First-principles data

| formula | symmetry | case | method | result |
|---|---|---|---|---|
| BRe3 | Cmcm | -2.25% (001) biaxial strain | CHGNet 0.3.0 (machine-learned potential) | strain energy per atom 7.776 meV/atom; mean in-plane stress σ_∥ (positive = tensile) -4.718 GPa |
| ordered Hf0.5Zr0.5O2 | P-4m2 | -1.6% (001) biaxial strain | DFT-PBE | strain energy per atom 10.67 meV/atom; mean in-plane stress σ_∥ (positive = tensile) -9.216 GPa |
| ordered Ga0.5Al0.5As | P3m1 | +3.6% (0001) biaxial strain | CHGNet 0.3.0 (machine-learned potential) | strain energy per atom 10.70 meV/atom; mean in-plane stress σ_∥ (positive = tensile) 1.854 GPa |
| ordered Si0.25Ge0.75 | P3m1 | +0.75% (0001) biaxial strain | DFT (r2SCAN) | strain energy per atom 1.517 meV/atom; mean in-plane stress σ_∥ (positive = tensile) 1.450 GPa |
| beta-GaN | - | +0.75% uniaxial strain parallel to [001] | Tersoff (force field) | strain energy per atom 0.324 meV/atom; uniaxial stress (tension positive) 1.223 GPa |
| WPO5 | Pnma | -0.5% biaxial strain in the (001) plane | PET-OMAD-S (machine-learned potential) | strain energy per atom 0.450 meV/atom; mean in-plane stress σ_∥ (positive = tensile) -1.024 GPa |
| stannite Cu2CdGeSe4 | I-42m | -1.2% biaxial strain in the (001) plane | DFT-PBEsol | strain energy per atom 1.475 meV/atom |
| Cr2CuS2Te2 | Cm | -1.5% (100) biaxial strain | MACE-MPA-0 (machine-learned potential) | strain energy per atom 2.933 meV/atom; mean in-plane stress σ_∥ (positive = tensile) -1.525 GPa |
| NiPd2PtSi4 | Pm | +2% uniaxial strain parallel to [100] | MACE-MPA-0 (machine-learned potential) | strain energy per atom 2.957 meV/atom; uniaxial stress (tension positive) 3.278 GPa |
| ordered AlP0.25As0.5Sb0.25 | Pmm2 | +0.8% uniaxial strain parallel to [100] | rSCAN | strain energy per atom 0.522 meV/atom; uniaxial stress (tension positive) 0.889 GPa |
| C40 Si2V | P6_422 | -4.5% (10-10) biaxial strain | PET-OMat-S (machine-learned potential) | strain energy per atom 78.31 meV/atom; mean in-plane stress σ_∥ (positive = tensile) -23.20 GPa |
| O5Ta2 | Cmmm | +2% (100) biaxial strain | PET-MAD-S 1.6 (machine-learned potential) | strain energy per atom 15.83 meV/atom; mean in-plane stress σ_∥ (positive = tensile) 8.889 GPa |